Simulation summary

a 2-atom Zn cluster on monolayer MoSe2, lowest form found, unreacted with the surface by PBEsol (remark: the same calculation in r2SCAN+rVV10 missed its lab check) → E_b = [n E_adatom/slab − E_cluster/slab − (n − 1) E_slab]/n 0.13 eV, E_detach (one atom to an isolated adatom) 0.27 eV, formation energy per atom relative to the bulk metal 1.28 eV, E_b = (E_slab + n E_atom − E_cluster/slab)/n 0.31 eV
Fe_2 cluster on H-terminated 4H-SiC(0001) (one H per top-layer Si atom), putative global minimum, including any reaction with the surface by r²SCAN+rVV10 (remark: this method missed its lab check; it reacts with the surface, and a lower structure may well be missing) → E_b = [n E_adatom/slab − E_cluster/slab − (n − 1) E_slab]/n 0.50 eV, formation energy per atom relative to the bulk metal 2.55 eV, E_b = (E_slab + n E_atom − E_cluster/slab)/n 2.33 eV
a 4-atom Sb cluster on bare cubic TaN(100), distorted, lowest form found, unreacted with the surface by r²SCAN+rVV10 (remark: this method missed its lab check; the slab's magnetism may be an artefact; a soft, vacancy-free slab, unlike the real crystal) → E_b = [n E_adatom/slab − E_cluster/slab − (n − 1) E_slab]/n 0.38 eV, E_detach (one atom to an isolated adatom) 0.60 eV
Cu_3 on Cl-terminated Si(100)-(2×1), one Cl per dimer atom, best structure from the search, no reaction with the substrate by rev-vdW-DF2 (remark: the same calculation in r2SCAN+rVV10 missed its lab check; an atom lies within the surface; includes the cost of raising sunken adatoms to the surface; rests on an intact structure that is metastable against reacting with the surface; the flat form isn't level) → E_b = [n E_adatom/slab − E_cluster/slab − (n − 1) E_slab]/n 0.46 eV, E_detach (one atom to an isolated adatom) 0.74 eV